Formula & Symmetry & Functional & Energy difference ΔE with respect to the wurtzite phase [meV per atom] \\
\hline
cubic ZnO & F-43m & optB88-vdW & 11.33 \\